Computed values

rev-vdW-DF2 gives Pd in place of one Ir atom 4.6 Å below the stepped Ir(211) surface (remark: this method missed its lab check on pure metals) a substitution energy (Pd taken from solid Pd, Ir returned to solid Ir) of 0.43 eV.

transition-state theory on PBEsol with r2SCAN+rVV10's prefactor predicts that isolated Ag_ad on H:Ge(100)-(2×1) (one Ge–H bond per dimer atom) (remark: the same calculation in r2SCAN+rVV10 missed its lab check on barriers; the search for paths was incomplete; a lower route may have been missed; a saddle lies slightly off the traced path; it lies within the top layers, so is no ordinary adatom; it has partly or wholly broken a bond of the surface; relaxed in another spin state, of nearly the same energy; the prefactor is assumed, and may be tenfold off) has a rate per path of hopping in the second easiest direction (25 °C) of 330 s⁻¹, a rate per path of hopping in the second easiest direction (100 °C) of 27000 s⁻¹, a rate per path of hopping in the second easiest direction (250 °C) of 4.2e+06 s⁻¹ and a rate per path of hopping in the second easiest direction (400 °C) of 6.9e+07 s⁻¹.

r2SCAN meta-GGA predicts that interstitial Br in Ta [Im-3m] (under 1 bar of Br2, if no compound forms) (remark: not checked against measurements) has a log10 of the solubility in Br atoms per host atom (100 °C) of -55.7, a log10 of the solubility in Br atoms per host atom (400 °C) of -33.0 and a log10 of the solubility in Br atoms per host atom (800 °C) of -22.4.

transition-state theory with Eckart tunneling on PW6B95-D3(BJ)//ωB97X-D3(BJ) gives the gas-phase oxidative addition Cu(hfac) + H2O → CuH(hfac)(OH) (hfac: hexafluoroacetylacetonate) (remark: the same calculation in ωB97M-V missed its lab check on rates; in ωB97M-V at 300 °C it's limited by the product's own Gibbs energy, so only an upper bound; a species has a lower, rearranged form; may be far slower at low pressure) a log10 of the rate constant in cm³ molecule⁻¹ s⁻¹ (100 °C, high-pressure limit) of -30.9, a log10 of the rate constant in cm³ molecule⁻¹ s⁻¹ (200 °C, high-pressure limit) of -27.2, a log10 of the rate constant in cm³ molecule⁻¹ s⁻¹ (300 °C, high-pressure limit) of -24.8 and a log10 of the rate constant in cm³ molecule⁻¹ s⁻¹ (400 °C, high-pressure limit) of -23.0.

HISS gives O-site Cl in amorphous In-Ga mixed oxide ([In]:[Ga] = 3:1) (O site originally coordinated by two Ga at 1.84 and 1.98 Å and two In at 2.24 and 2.43 Å) (remark: a learned potential made the glass; not checked against measurements; one site in one model; includes a lasting rearrangement of the glass) a Fermi level, counted upwards from the conduction band minimum, at which the ion takes two electrons and parts into a neutral O vacancy and a distant ion (charge +1) of 0.97 eV.

rev-vdW-DF2//r2SCAN+rVV10 gives the etch step (*NH)SiF2(CH3) + HF(g) + H2O(g) → *NH2 + H2O(g) + SiF3(CH3)(g) (HF breaking the last Si-N back bond, with H2O as the proton's relay) on α-cristobalite SiO2(101) surface with 4.9 single silanols/nm² (in-plane cell area of 1.63 nm²) (remark: r2SCAN+rVV10 missed its lab check on barriers) an activation barrier (from the adsorbed state) of 0.62 eV, a transition-state energy (relative to the separated reactants) of -0.71 eV, a reverse barrier (from the adsorbed products) of 0.54 eV and an overall barrier (largest rise from any state to a later one, desorption included) of 0.82 eV.

B3LYP-D4/C-PCM predicts that the aqueous oxidation of the Si-As bond of SiH2(OH)-AsH2 (a cluster model of arsenic-doped silicon) by ClO⁻ (concerted oxidation with 3 additional explicit waters, etchant concentration 1 mol L⁻¹) (remark: this method missed its lab check; only the oxidant's O transfer was searched, and its Cl transfer may be much faster) has a Gibbs energy rise at 25 °C (between the two points that set ωB97M-V's barrier) of 46.1 kJ/mol.

r2SCAN+rVV10 predicts that non-polar orthorhombic ZrO2 (space group Pbcn) co-doped with 6.25 cat.% Ba and 12.5 cat.% Nb (0 GPa, Zr26Nb4Ba2O64 quasirandom supercell, single configuration) (remark: not checked against measurements) has a shortest edge of the pseudocubic cell of 5.023 Å, a middle edge of the pseudocubic cell of 5.212 Å and a longest edge of the pseudocubic cell of 5.612 Å.